r²SCAN run on CuBS2(010) surface (Pna2_1) finished: ionization energy = 5.5 eV